Simulation summary

the study of a defect (r²SCAN, against HSE06's band edges) run on InGa3O6 [P-1, #2], Ni_i finished: energy of formation of the defect with the Fermi energy at the gap centre, in the growth limit that favours it = 1.06 eV, interstitial formation energy at mid-gap (elemental reference) = 1.06 eV
the study of a defect (r²SCAN, against HSE06's band edges) run on MgSiAsP [I212121, #24], Pd_i finished: energy of formation of the defect with the Fermi energy at the gap centre, in the growth limit that favours it = 1.60 eV, interstitial formation energy at mid-gap (elemental reference) = 0.70 eV
the study of a defect (r²SCAN, against HSE06's band edges, with one trapped carrier's self-interaction removed) run on SnSi2O6 [C2/c], interstitial F finished: energy of formation of the defect with the Fermi energy at the gap centre, in the growth limit that favours it = 2.34 eV, interstitial formation energy at mid-gap (elemental reference) = -0.20 eV
the study of a defect (r²SCAN, against HSE06's band edges) run on TeSeO4 [Ima2, #46], Ga_Te finished: energy of formation of the defect with the Fermi energy at the gap centre, in the growth limit that favours it = 0.57 eV
the study of a defect (r²SCAN, against HSE06's band edges) run on CdZnS2 [P-4m2], Ge on S's site finished: energy of formation of the defect with the Fermi energy at the gap centre, in the growth limit that favours it = 2.43 eV
the study of a defect (r²SCAN+rVV10, against HSE06's band edges, with one trapped carrier's self-interaction removed) run on Mg4CdTe5 [P3m1, #156], Al_Cd finished: energy of formation of the defect with the Fermi energy at the gap centre, in the growth limit that favours it = 0.12 eV
the study of a defect (r²SCAN, against HSE06's band edges, with one trapped carrier's self-interaction removed) run on HfTi3O8 [P2/c, #13], In_Ti finished: energy of formation of the defect with the Fermi energy at the gap centre, in the growth limit that favours it = 0.25 eV, ΔH_f of the defect at E_F = E_VBM + E_g/2 on its energetically preferred site, in its most favorable growth limit = 0.25 eV
the study of a defect (r²SCAN, against HSE06's band edges) run on YSc2N3 [P-3m1], interstitial H finished: energy of formation of the defect with the Fermi energy at the gap centre, in the growth limit that favours it = 0.69 eV
the study of a defect (r²SCAN, against HSE06's band edges, with one trapped carrier's self-interaction removed) run on ZrMoO5 [C2/c, #15], Zn_i finished: energy of formation of the defect with the Fermi energy at the gap centre, in the growth limit that favours it = -0.72 eV, interstitial formation energy at mid-gap (elemental reference) = -2.67 eV
the study of a defect (r²SCAN+rVV10, against HSE06's band edges) run on AgMg2AlTe4 [I-42m], interstitial H finished: energy of formation of the defect with the Fermi energy at the gap centre, in the growth limit that favours it = 1.73 eV
the study of a defect (r²SCAN, against HSE06's band edges) run on 6H-SiC, Mo_Si finished: energy of formation of the defect with the Fermi energy at the gap centre, in the growth limit that favours it = 3.61 eV, ΔH_f of the defect at E_F = E_VBM + E_g/2 on its energetically preferred site, in its most favorable growth limit = 3.58 eV
the study of a defect (r²SCAN, against HSE06's band edges) run on Sr3Ga3SbSi2O14 [P321, #150], P_i finished: energy of formation of the defect with the Fermi energy at the gap centre, in the growth limit that favours it = 5.33 eV, interstitial formation energy at mid-gap (elemental reference) = 2.12 eV
the study of a defect (r²SCAN+rVV10, against HSE06's band edges) run on As4S3 [Pnma, #62], Cd_i finished: energy of formation of the defect with the Fermi energy at the gap centre, in the growth limit that favours it = 2.05 eV, interstitial formation energy at mid-gap (elemental reference) = 0.80 eV
the study of a defect (r²SCAN, against HSE06's band edges) run on ZnIn2SnO6 [R3, #146], Zn_Sn finished: energy of formation of the defect with the Fermi energy at the gap centre, in the growth limit that favours it = 3.13 eV
the study of a defect (r²SCAN, against HSE06's band edges, with one trapped carrier's self-interaction removed) run on Zr5Ti7O24 [Pc, #7], F_O finished: energy of formation of the defect with the Fermi energy at the gap centre, in the growth limit that favours it = -1.25 eV
the study of a defect (r²SCAN, against HSE06's band edges, with one trapped carrier's self-interaction removed) run on modified spinel Mg2SiO4, Ga_Si finished: energy of formation of the defect with the Fermi energy at the gap centre, in the growth limit that favours it = -0.23 eV
the study of a defect (r²SCAN+rVV10, against HSE06's band edges, with one trapped carrier's self-interaction removed) run on In2TeSe4 [I4/m, #87], P_Se finished: energy of formation of the defect with the Fermi energy at the gap centre, in the growth limit that favours it = 1.63 eV
the study of a defect (r²SCAN, against HSE06's band edges, with one trapped carrier's self-interaction removed) run on MgZrO3 [R3c], Lu on Zr's site finished: energy of formation of the defect with the Fermi energy at the gap centre, in the growth limit that favours it = -0.01 eV
the study of a defect (r²SCAN, against HSE06's band edges) run on Zn8Se7S [F-43m, #216], Li_Zn finished: energy of formation of the defect with the Fermi energy at the gap centre, in the growth limit that favours it = -0.12 eV, ΔH_f of the defect at E_F = E_VBM + E_g/2 on its energetically preferred site, in its most favorable growth limit = -0.12 eV
the study of a defect (r²SCAN, against HSE06's band edges, with one trapped carrier's self-interaction removed) run on CuBe2GaS4 [I-42m, #121], Li_Be finished: energy of formation of the defect with the Fermi energy at the gap centre, in the growth limit that favours it = -0.41 eV
the study of a defect (r²SCAN, against HSE06's band edges) run on β-ZnP2, Rh_P finished: energy of formation of the defect with the Fermi energy at the gap centre, in the growth limit that favours it = 2.42 eV
the study of a defect (r²SCAN, against HSE06's band edges, with one trapped carrier's self-interaction removed) run on Ba5Sc6O14 [Cmc21], Cd on Sc's site finished: energy of formation of the defect with the Fermi energy at the gap centre, in the growth limit that favours it = -0.18 eV
the study of a defect (r²SCAN, against HSE06's band edges, with one trapped carrier's self-interaction removed) run on Zn3TeS2 [Cc, #9], In_Zn finished: energy of formation of the defect with the Fermi energy at the gap centre, in the growth limit that favours it = 0.54 eV
the study of a defect (r²SCAN, against HSE06's band edges) run on BaMg2O3 [Immm, #71], Mg_i finished: energy of formation of the defect with the Fermi energy at the gap centre, in the growth limit that favours it = 2.66 eV, interstitial formation energy at mid-gap (elemental reference) = 2.18 eV